Computed values

We ran DFT-r2SCAN on ordered Fe$_{3}$Al$_{0.5}$Ga$_{0.5}$ (space group P4/mmm) (m/n superlattice, m = 1, n = 1) (remark: doubtful: it includes the strain energy of another functional's geometry) and found that its ΔE$_{f}$ is -0.09 eV per atom.
When Al2SbAs (space group P-6m2) (1 + 1 superlattice) is calculated with PET-OMAD-S (machine-learned potential), the ΔE$_{f}$ is -0.10 eV per atom.
We ran DFT-r2SCAN on SrIrO3 (space group Cmcm) and found that its ΔE$_{f}$ is -1.85 eV per atom.
We ran DFT (LDA) on Zr2Ti2IrCu (space group P4/mmm) (1 + 1 superlattice) (remark: doubtful: it includes the strain energy of another functional's geometry) and found that its ΔE$_{f}$ is -0.37 eV per atom.
We ran DFT-r2SCAN on Ni3Cu (space group Imm2) (remark: doubtful: it includes the strain energy of another functional's geometry) and found that its ΔE$_{f}$ is 0.06 eV per atom.
We ran WC on CuNi$_{3}$Ca$_{2}$SiGe (space group P3m1) (m/n superlattice, m = 2, n = 2) (remark: doubtful: it includes the strain energy of another functional's geometry) and found that its ΔE$_{f}$ is -0.47 eV per atom.
When Pd$_{3}$TaMg$_{2}$ (space group P4/mmm) is calculated with r2SCAN+SOC (remark: doubtful: it includes the strain energy of another functional's geometry), the ΔE$_{f}$ is -0.54 eV per atom.
When BaSrC4 (space group C2/m) (2 + 2 superlattice) is calculated with DFT-PBEsol, the ΔE$_{f}$ is 0.12 eV per atom.